Computed values

* triclinic Mn1 O14 Rb3 Rh2 Sn4 [P-1, no. 2]: r2SCAN volume 17 Å³/atom